Computed values

According to PET-OMat-S (machine-learned potential), RbSbS2 (P-1) has a compression modulus of 14 GPa.
At the r2SCAN meta-GGA level, Bi substituting for Sn in Rh4Zn2SnSi (P4/mmm) (1 in 4) shows a ΔE_sub of 1.71 eV.
According to HISS+SOC, the (100) surface of YTaN2O (Pnma) (film 11.4 angstroms in thickness) (remark: doubtful: it includes the strain energy of another functional's geometry) has a specific surface energy of 1.71 J/m2.
According to HSE06 hybrid DFT, a two-dimensional structure of GeAs2Te4 (R-3m) (1 monolayer) has an electron effective mass of 0.06 m_e.